Within r²SCAN, the Mo interstitial (Mo_i) in rhombohedral BaTiO3 is found to have a Q_Bader(Mo), q = +2 of 1.48 e and a Q_Bader(Mo), q = +1 of 1.30 e.
The Mo interstitial (Mo_i) in Ga7AlAs8 (space group No. 216) (ordered alloy) was studied in r²SCAN, where its Q_Bader(Mo), q = +2 equals 0.59 e, its Q_Bader(Mo), q = +1 equals 0.36 e and its Q_Bader(Mo), q = 0 equals 0.23 e.